Simulation summary

Na<sub>3</sub>CoO<sub>2</sub> [P4<sub>2</sub>/mnm, tetragonal], (100) facet, 13.9 Å film; HISS; calculated band gap: 2.21 eV
Fe2Hf3Si4 [C2/m]; PBEsol; calculated band gap: 0.00 eV